- interstitial oxygen near the interface between amorphous ZrO$_2$ and the underlying amorphous Al$_2$O$_3$, a-Al$_2$O$_3$ side, 5.5 Å from interface 1, nearest neighbors 2 Al and 1 O (q = 0), 4 Al (q = -2): r2SCAN meta-GGA (remark: one site in one model; shallow levels aren't counted; includes a wider rearrangement of the stack) stable charge state q at E$_F$ = E$_V$ (amorphous ZrO$_2$) 0.00 e, stable charge state with the Fermi level at the conduction band minimum of a-ZrO$_2$ -2 e